- LaIrGe2Si (space group I4mm, no. 107), (100) surface, 4.4 Å thin film: r2SCAN E_vac − E_F 4.21 eV